Simulation summary

At the rev-vdW-DF2 level, RuO4 adsorbed on Ru/Si-terminated CsCl-type RuSi(110) precovered with 16.5 Ru per nm² (surface cell area 0.97 nm²) (remark: the surface itself rearranges; it may split as it lands) shows a shortest adsorbate-surface Ru-Ru bond length of 2.48 Å, a shortest O-Ru distance (adsorbate O, surface Ru) of 1.82 Å and a max. Ru-O bond length (adsorbate) of 2.14 Å.

According to r2SCAN ΔSCF, a Ga atom (with a share of the trapped electrons; neighbours O at 1.91, 1.92, 1.99 and 2.01 Å; nearest metal Ga at 2.80 Å; 1.83 Å from the defect) at an O vacancy holding one H (charge -1; as H on metal; the missing O was bonded to 4 Ga; nearest metals Ga at 1.4 Å, Ga at 1.8 Å, Ga at 2.3 Å, Ga at 2.5 Å and Ga at 3.3 Å) in a-In-Ga-O (cation ratio In:Ga = 1:5) (remark: not checked against measurements; a learned potential made the glass; it may ionize in a larger cell; metals trap two of the electrons, and in HSE06 such forms are almost never as stable as charge +1; without the cell's charged background, about 0.2 eV higher per unit of positive charge) has a ΔBE(Ga 2p) relative to the Ga mean in the defect-free film of -0.87 eV.

At the r2SCAN level, Sn [I41/amd] (β-tin type, [001] shear on (110), remaining stresses relaxed to zero) shows a ΔV/V_0 at shear strain γ = 1.4% of 0.0 %, a ΔV/V_0 at shear strain γ = 3.5% of 0.1 % and a ΔV/V_0 at shear strain γ = 7% of 0.2 %.

According to harmonic transition-state theory on optB88-vdW//rev-vdW-DF2, the reaction Ir(C2H4)2(Cp)* → Ir(cyclo[CCHCHCHCH])(C2H4)2* + H* on Ir(111) precovered with 1.9 (Cp) per nm² (surface cell area 1.61 nm²) (remark: the same calculation in rev-vdW-DF2 missed its lab check on clean surfaces' barriers; the layer has a lower arrangement that the search missed; the barrier may be too high, as the path starts above the reactants' lowest state; any barrier to entering the layer is left out; may be too fast, as any rise to the separated fragments isn't counted) has a log10 of the reactive uptake coefficient at 300 °C, excluding site blocking by the layer of 0.0.